Simulation summary

At the r2SCAN+rVV10 level, orthorhombic SrHfO3 (001) covered by cubic FeCo (110) (remark: this method failed a lab check: work of separation) shows a work of interfacial separation of 1.60 J/m^2.